Within r2SCAN+D4, Ge2Sb4Se3 (R-3m, No. 166) is found to have a shear modulus of 20 GPa and a Young's modulus of 51 GPa.

Within DFT (r2SCAN), SrCo2NbN3 (strontium cobalt niobium nitride) (Cmcm, No. 63) is found to have a density of 5.47 g/cm³, an energy above competing phases of 118 meV/atom, a cohesive energy of 5.22 eV/atom and a states at Fermi level of 0.21 per eV per atom.

Within DFT (r2SCAN), Ba2LuO5 (P1) (remark: the magnetic order is undecided) is found to have a magnetic moment of 0.1 μB per atom.

Within r2SCAN+rVV10, RhBO3 (R-3c, No. 167) is found to have a density of 6.01 g/cm³, an energy above competing phases of -42 meV/atom and a cohesive energy of 5.91 eV/atom.

(Te4)(S2O6) (P-1, No. 2) was studied in r2SCAN+rVV10, where its volume equals 20 Å³ per atom.

Within DFT (r2SCAN), Li3(B2H7)(BH4)2 (P1, No. 1) is found to have a volume of 8 Å³ per atom.

Within DFT (r2SCAN), Th2NiC (thorium nickel carbide) (Cmcm, No. 63) is found to have a volume of 20 Å³ per atom.

Within the learned potential PET-OMATPES, at its own relaxed structure and not DFT's, CoNi2P2 (cobalt nickel phosphide) (C2/m, No. 12) is found to have a volume in a learned potential, at its own relaxed structure of 11.61 Å³ per atom, a formation energy in a learned potential, at its own relaxed structures of -0.385 eV per atom and an energy above rivals in a learned potential, at its own relaxed structures of 126 meV per atom.

LaAl3Te6 (lanthanum aluminum telluride) (I222, No. 23) was studied in r2SCAN+rVV10, where its volume equals 33 Å³ per atom.

Within DFT (r2SCAN), PbY2ZrO6 (R3) is found to have a bulk modulus of 134 GPa.

K2Zn7Po4 (P2/m, No. 10) (without spin polarization) was studied in DFT (r2SCAN), where its calculated band gap equals 0.0 eV.

Within DFT (r2SCAN), CsK2As (Fm-3m) is found to have a magnetic moment of 0.0 μB per atom.

Within r2SCAN+rVV10, Cu2Ge2MoTe5 (P1, No. 1) is found to have a formation energy of -0.1 eV per atom.

BiB4N4 (P-3, No. 147) was studied in vdW-DF3-opt2, where its density equals 4.68 g/cm³, its energy above competing phases equals 21 meV/atom and its states at Fermi level equals 0.02 per eV per atom.

NaCdAs (Pnma) was studied in DFT (r2SCAN), where its relative energy of the half-Heusler form equals 28 meV per atom.

Ti2MnFeRuCu (P4/nmm, No. 129) was studied in DFT (r2SCAN), where its volume equals 14 Å³ per atom.